First-principles data

Task: estimate the LDA on rescaled PBEsol geometries result for the step along [0001] on the (10-10) surface of Co (P63/mmc) (unreconstructed, terrace ending in a close pair of planes, one layer high, from the vicinal (3-1-20) surface with terraces 6.1 Å wide, second lowest-energy edge termination in PBEsol, whose least coordinated atom is Co with 5 neighbours) (remark: such dipoles came out smaller than the few measured ones).
Answer: step-edge dipole p_step per unit cell along the step (positive if the work function drops) 0.319 D